According to DFT (r2SCAN), trigonal WMo2 [No. 164] has a lowest zone-center optical phonon frequency (negative if imaginary) of 182.3 cm-1.